DFT results

According to PBEsol, O2PbSr (P4/mmm) has an E_mix (ref. SrO and PbO, both Fm-3m) of -45.67 meV per atom.